Simulation summary

With HSE, we obtain for a complex of a calcium-for-aluminum substitution and a lithium-for-aluminum substitution in wurtzite aluminium nitride (charge 0, spin 1/2, about C1 symmetry, nucleus: N with 4 Al at 1.86 to 1.90 Å, 2.84 Å from the atom with the most spin) a local p-channel spin population (PAW-sphere projection) of 0.017 electrons.

Calculations on the band of the skeletal bend at Si bonded to three C and O (mixed with the antisymmetric Ga-O stretch of O bonded to two Ga and Si; skeletal bend at N bonded to two C and two Ga; one mode per cell) at the reacting site after the step SiMe3(NMe2) → SiMe3* + NMe2* on bare beta-Ga₂O₃ (010) (cell covering 1.4 square nanometres) with rev-vdW-DF2 (remark: not checked against measurements; the product may have lower forms) yield an integrated IR absorption intensity per cell, polarised along the surface normal of 0.2 km/mol.